First-principles data

formula  symmetry  system  method  remark  result
CaLa2Zn  P4/mmm  neutral La interstitial, 32-atom cell, from the pure elements  PET-OMat-S (machine-learned potential)  -  ΔEf 1.38 eV
Au2Ca2AsSb  P3m1  (11-20) surface plane, 4.5 Å thin film  DFT (PBEsol)  -  specific surface energy 0.79 J/m²
PbCa2Br6  C2/m  isolated sheet, number of layers: 1  rVV10  -  ΔEf -1.88 eV per atom
Nb2WVS8  Pmm2  neutral V-on-Nb antisite (site 2 of 2), 24-atom cell  r²SCAN+D3(BJ)  -  mean radial displacement of the defect's first coordination shell (positive outward) -0.055 angstrom; largest atomic shift in the host crystal 0.057 angstrom
Y3Ag2Si4  C2/m  (010) surface, 8.4 Å film  hybrid DFT (HSE06)  -  theoretical bandgap 0.00 eV
AgCu2Au9  Cmmm  -  DFT (PBEsol)  -  mean density of states in a window of roughly ±0.4 eV centred on EF 0.272 states/eV per atom; highest Γ-point phonon frequency of the simulation cell 188.9 1/cm; excess enthalpy over a mechanical mixture of P4/mmm Au3Cu and P4/mmm Au3Ag 17.48 meV per atom
NiFe5B6  Amm2  Se_B (site 1 of 4), 1 of 18 replaced  N12  -  mean density of states in a window of roughly ±0.4 eV centred on EF 0.676 states/eV per atom; spin polarization ratio near the Fermi energy -19.72 %; total spin moment ms of the cell 7.955 Bohr magnetons; largest local spin magnetic moment μ_spin 0.696 Bohr magnetons
ordered Ag3In0.5Al0.5  R-3  (11-20) surface plane, 7.6 Å thin film  hybrid DFT (HSE06)  -  work function Φ 4.22 eV
CdKRbO2  I4mm  (110) surface plane, 11.3 Å thin film  DFT (PBEsol)  -  EA 2.19 eV
A15 V3Au  Pm-3n  Mo substituting for Au, 1 in 8  MACE-MPA-0 (machine-learned potential)  -  substitutional energy 0.16 eV
InGa2AlP4  Pmm2  neutral P-on-In antisite, 32-atom cell  hybrid DFT (HSE06)  doubtful  theoretical gap between the highest occupied and lowest unoccupied levels 0.529 eV
AgBC4N4  P-43m  Mo substituting for Ag, 1 in 4  M06-2X  -  theoretical largest energy gap near the Fermi level 2.864 eV; total spin moment ms of the cell 1 Bohr magnetons; largest local spin magnetic moment μ_spin 0.256 Bohr magnetons